{"compound": "Pr3AgO6", "space_group": "P-1", "method": "r2SCAN", "remark": "without LO-TO splitting", "maximum zone-center phonon frequency (no LO-TO splitting) [cm⁻¹]": 603}
{"compound": "D0c Pt3Al", "method": "r2SCAN", "average volume per atom [Å³ per atom]": 14.8}
{"compound": "Li2CaSn", "space_group": "Fm-3m", "method": "r²SCAN+rVV10", "E_form [eV atom⁻¹]": -0.59}
{"compound": "scandium gallium bromide (Sc3GaBr3)", "space_group": "Pm-3m, no. 221", "method": "r²SCAN+rVV10", "total magnetic moment per atom [μB/atom]": 0.00}